Compound	System	Method	Remark	Transition level above valence band of In0.5Ga0.5As (+4/+2) [eV]	Transition level above valence band of In0.5Ga0.5As (+1/0) [eV]
an As vacancy with added H near the interface of Al2O3 on cation-terminated In0.5Ga0.5As(001)	2.0 Å into the In0.5Ga0.5As from interface 1, the upper cation-terminated (001) face of In0.5Ga0.5As against Al2O3	DFT-HSE06	one site in one model; one charge is only metastable; the passivant doesn't stay bonded at the defect; includes a wider rearrangement of the stack; its depth differs with its charge; this method missed its lab check	-0.15	-0.02